Simulation summary

Crystal	Symmetry	Theory	Real dielectric function ε$_{1}$(633 nm)	Im(ε) at 633 nm
tetragonal Ca$_{5}$AuZn$_{2}$	I4/mcm	r2SCAN	-10	9.6
orthorhombic Ca$_{2}$ZrRh$_{3}$	Cmmm	r2SCAN	-4.6	12
hexagonal Hf$_{3}$Cu$_{4}$Sn$_{2}$	P$\bar{6}$2m	r2SCAN	5.7	25
tetragonal HfPtAu	I4mm	r2SCAN	9.7	8.2
orthorhombic Nb$_{13}$W$_{3}$	Amm2	r2SCAN	-2.5	23
tetragonal Rh$_{12}$Ir$_{3}$Cu	P4/mmm	r2SCAN	-35	35
Ba2CaAg6	P6/mmm	r2SCAN	-8.9	13
hcp Au	P63/mmc	r2SCAN	-8.4	3.0